Computed values

Within HSE06, Pb8Sn2Se6Te3S (Pm) (remark: doubtful: it includes the strain energy of another functional's geometry) is found to have an E_mix (ref. Pb4SnSe3Te2 and Pb4SnSe3S2, both R3m) of 7.477 meV per atom.